Calculated properties

NbIr2Co (Cmcm) / r²SCAN / calculated energy band gap: 0.00 eV
SnBrI (Pnma) / DD-RSH-CAM / calculated energy band gap: 3.22 eV